First-principles data

At the r²SCAN+rVV10 level, a Sn atom (in C2H7O3Sn; bonded to 3 O, and to 2 O of the surface) of the adsorbed product of the step O-Sn(OMe)3* + H2O → O-Sn(OH)(OMe)2* + MeOH (earlier: Sn(OMe)4 monomer binds at O-H and loses OMe as MeOH) on hydroxylated wurtzite ZnO(0001) surface with 5.6 OH per nm² in bridge sites (coverage = 0.92/nm2) (remark: the slab has an unscreened polarization field; the product may have lower forms) shows a shortest bond length Sn-O of 1.97 Å, a longest bond length Sn-O of 2.08 Å, a shortest bond length Sn-O (to the surface) of 1.95 Å, a longest bond length Sn-O (to the surface) of 2.08 Å and a height above the adsorbate-free surface's top heavy atom of 1.4 Å.